Crystal  Space group  Method  Calculated band gap [eV]
ScLuSe2BrCl  #25  HSE06+D3  2.5